First-principles data

precursor complex for gas-phase conversion of Si(OCH3)3(CH2CH2CH3) and Si(OH)(OSiH3)3 into Si(OH)(OCH3)2(CH2CH2CH3) and Si(OCH3)(OSiH3)3, singlet; second reactant: a molecular model of a lone silanol; surface modeled: silica; ωB97X-D3(BJ); Si–O bond length (longer bond formed by the reaction) 3.72 Å; MBO of the longer Si–O bond formed by the reaction 0.00